DFT results

Within r2SCAN, Co2FeNi6 in #2 is found to have a volume of 10.7 Å³/atom.
Within HSE06, LaYb3S6 in #11 is found to have a density of states within about 0.4 eV of the Fermi level of 0.773 states/eV per atom.